Computed values

| Crystal | Theory | Remark | Result |
|---|---|---|---|
| crystalline TiWC2 on amorphous HfO2 with 4.5 O/nm² between them | r2SCAN meta-GGA | a learned potential made the glass | work function of the parted electrode 5.254 eV |
| largely disordered CaCr/Al$_{2}$O$_{3}$ interface | r2SCAN meta-GGA | a learned potential made the glass | work function of the parted electrode 2.816 eV; unrelaxed work of separation 3.610 J/m² |
| crystalline W$_{3}$TaN$_{4}$/Al$_{2}$O$_{3}$ interface | r2SCAN meta-GGA | a learned potential made the glass | work function of the parted electrode 5.058 eV; unrelaxed work of separation 1.256 J/m² |
| crystalline Zr$_{3}$MoN$_{4}$/Al$_{2}$O$_{3}$ interface, interfacial oxygen 7 nm⁻² | r2SCAN meta-GGA | a learned potential made the glass | work function of the parted electrode 5.256 eV |
| largely disordered Al$_{3}$Cu/ZrO$_{2}$ interface, interfacial oxygen 2 nm⁻² | r2SCAN meta-GGA | a learned potential made the glass | work function of the parted electrode 4.420 eV; unrelaxed work of separation 2.701 J/m² |
| largely disordered Ba$_{3}$Y/HfSiO$_{4}$ interface, interfacial oxygen 2 nm⁻² | r2SCAN meta-GGA | a learned potential made the glass | work function of the parted electrode 2.405 eV; unrelaxed work of separation 2.719 J/m² |
| crystalline W/HfO$_{2}$ interface | r2SCAN meta-GGA | a learned potential made the glass | work function of the parted electrode 4.810 eV; unrelaxed work of separation 2.805 J/m² |
| crystalline HfMo/HfO$_{2}$ interface, interfacial oxygen 7 nm⁻² | r2SCAN meta-GGA | a learned potential made the glass | work function of the parted electrode 4.138 eV; unrelaxed work of separation 2.864 J/m² |
| TcTi on amorphous Al2O3 | r2SCAN meta-GGA | a learned potential made the glass | work function of the parted electrode 3.705 eV; unrelaxed work of separation 3.176 J/m² |
| crystalline MoVN$_{2}$/HfSiO$_{4}$ interface | r2SCAN meta-GGA | a learned potential made the glass | work function of the parted electrode 3.431 eV; unrelaxed work of separation 1.130 J/m² |
| HfPd on amorphous HfSiO4 | r2SCAN meta-GGA | a learned potential made the glass | work function of the parted electrode 3.637 eV; unrelaxed work of separation 2.139 J/m² |
| TaY/HfO$_{2}$ interface | r2SCAN meta-GGA | a learned potential made the glass | work function of the parted electrode 3.028 eV; unrelaxed work of separation 3.415 J/m² |
| crystalline Ag$_{3}$Au/HfO$_{2}$ interface | r2SCAN meta-GGA | a learned potential made the glass | work function of the parted electrode 4.641 eV; unrelaxed work of separation 0.521 J/m² |
| Pb$_{3}$Al/HfO$_{2}$ interface | r2SCAN meta-GGA | a learned potential made the glass | work function of the parted electrode 3.994 eV; unrelaxed work of separation 0.838 J/m² |
| crystalline Hf$_{3}$Ta/HfO$_{2}$ interface, interfacial oxygen 4.5 nm⁻² | r2SCAN meta-GGA | a learned potential made the glass | work function of the parted electrode 4.020 eV; unrelaxed work of separation 3.265 J/m² |
| largely disordered BaHf on amorphous HfSiO4 | r2SCAN meta-GGA | a learned potential made the glass | work function of the parted electrode 2.422 eV; unrelaxed work of separation 2.909 J/m² |